Computed values

Q: What does HSE give for monoclinic Y6P3TeSe2 in C2/m?
A: The ΔHf is -1.94 eV/atom.